Computed values

KHBr2 (I4/mcm)
functional: PET-MAD-S 1.6 (machine-learned potential)
isotropic shear modulus μ (Hill approximation): 7.95 GPa
Young's modulus (Voigt–Reuss–Hill average): 19.99 GPa
elastic stiffness c11: 28.87 GPa
elastic stiffness c12: 13.07 GPa
elastic stiffness c13: 7.20 GPa
elastic stiffness c33: 17.03 GPa